Simulation summary

| Compound | System | Theory | Remark | Result |
|---|---|---|---|---|
| the reaction CHNH* → HCN* + H* on Cu(111) | - | optB88-vdW//rev-vdW-DF2 | the same calculation in rev-vdW-DF2 missed its lab check | E_a from the adsorbed reactant 1.38 eV |
| GaN:Se (P6_3mc, N_Se = 6.1×10²⁰ cm⁻³, substitutional on 1.39% of the N sublattice) | periodically doped with neutral impurities, r2SCAN cell parameters from before doping, excluding SOC | TASK on r2SCAN geometries | not checked against measurements | number of free electrons per dopant atom 1 |
| near-interface N dangling bond with three Ga back bonds for Si₃N₄ on polar-oriented GaN | 0.8 Å into the GaN from interface 2, the N face, (000-1), of GaN against Si3N4, total charge 0, reaction: N-H + H′2 → N-H′ + HH′ | HISS | one path at one site in one model; more than one step, with one saddle converged; not checked against measurements | activation energy of the forward reaction 2.20 eV; activation energy of the reverse reaction 2.20 eV |
| gas-phase ion-pair formation e⁻ + CuCp(NMe3) → CuCp⁻ + NMe3⁺ + e⁻ | - | B2GP-PLYP-D3(BJ)//ωB97X-D3(BJ) | not checked against measurements; a structure keeps a stray imaginary mode | E_th (thermochemical, 0 K) 8.58 eV |
| gaseous c-C2H4O⁺ | doublet, cation of: ethylene oxide | ωB97X-D3(BJ) | - | partial charge per CH2 group (Hirshfeld) 0.40 e; Hirshfeld charge on O 0.21 e; Hirshfeld spin population of each CH2 fragment 0.09; Hirshfeld spin on O 0.81 |
| Cu2O(100) slab with 5.6 bridge-bonded OH per nm² (native Cu oxide model) | reaction O-H* + Zr(NMe2)4 → O-Zr(NMe2)3* + HNMe2 (Zr(NMe2)4 = tetrakis(dimethylamido)zirconium), cell footprint 1.43 nm², gas pressure set to 10 Pa | transition-state theory on optB88-vdW//r2SCAN+rVV10 | r2SCAN+rVV10 missed its lab check on sticking probabilities; a higher saddle may lie on the way; an upper limit; no saddle was found | log10 of the reaction probability at 250 °C 0.0 |
| a-HfO2 with an OH site density of 6.7 sites/nm² | reaction Hf(NMe2)4 → HfC8H24N4(H)* (in which the surface's O-H bond parts, with what it took from the surface in brackets; Hf(NMe2)4 = tetrakis(dimethylamido)hafnium) at a full inhibitor layer of iodoethane (bound by EtI → C2H5* + I*; 1.7 per nm²), cell footprint 1.19 nm² | HSE06-D3(BJ)//r2SCAN+rVV10 | not checked against measurements; from a constrained structure, not a true saddle; one patch of a glass that a learned potential made; other bonds change too | apparent activation energy relative to the separated reactants -1.06 eV; transition-state destabilization by the inhibitor (positive if raised), inhibited minus uninhibited surface at their respective best sites 1.41 eV |
| gaseous Mo(MeCp)(NO)⁻ | quartet, anion of: (methylcyclopentadienyl)(nitrosyl)molybdenum | r2SCAN-D4//ωB97X-D3(BJ) | the doublet is spin-contaminated, so the true gap may differ much | electronic energy of the S = 1/2 state relative to the S = 3/2 state 0.32 eV |